DFT results

| compound | space group | case | experiment | theory | remark | result |
|---|---|---|---|---|---|---|
| PtCoO2 | R-3m | (11-20) surface, 4.3 Å film | - | rev-vdW-DF2 | - | E_vac − EF 4.99 eV |
| tetragonal In2SbBi | P4mm, #99 | two-dimensional (2D) nanosheet, 1-layer | - | PBEsol+D3 | - | E_vac − EF 4.49 eV |
| TaMoCN | P3m1 | (11-20) surface, 4.4 Å film | - | DFT-PBE | - | E_vac − EF 4.05 eV |
| AuCu3Sn4 | P-3m1 | - | - | DFT-PBEsol | - | density of states within about 0.4 eV of the Fermi energy 0.330 states/eV per atom |
| L21 ScCu2In | - | Cd at the In position, 1/8 substitution | - | DFT-r2SCAN | doubtful | substitution energy E_sub 0.63 eV |
| Co2Ni2Si7Ge | Fmm2 | neutral B interstitial, 24-atom cell | - | DFT-PBE | - | density of states within about 0.4 eV of the Fermi energy 0.244 states/eV per atom |
| trigonal ordered Ga0.5Al0.5N | P3m1, #156 | - | - | DFT-PBEsol | - | unit-cell edge length a 3.147 Å; unit-cell parameter c 10.18 Å; mass per unit volume 4.744 g cm⁻³; average distance from each atom to its closest neighbor 1.911 Å; shortest nearest-neighbor distance 1.898 Å |
| MgSbSe3 | R-3 | - | - | DFT-HSE06 | - | calculated band-gap energy 1.65 eV |
| rhombohedral CdS | R3m, #160 | In at the Cd position, -0.75% biaxial strain in the (111) plane, 1/16 doping | - | MACE-MPA-0 (machine-learned potential) | - | substitution energy E_sub 0.34 eV |
| KF | - | (001)-cut slab, approx. thickness 14 Å, Rb instead of the outermost K | - | HSE06@PBE | - | calculated band-gap energy 6.55 eV |
| cubic GaAs (110) | - | 6.0 Å thick | electron affinity 4.07 eV (single crystal, (110) face, photoelectric threshold minus gap) | DFT-r2SCAN | - | electron affinity 4.74 eV |
| ReNCl4 | I4 | neutral Cl-on-N antisite, 24-atom cell | - | rev-vdW-DF2 | - | average outward relaxation of the first-neighbor shell around the defect 0.492 Å; maximum host-atom displacement 0.589 Å |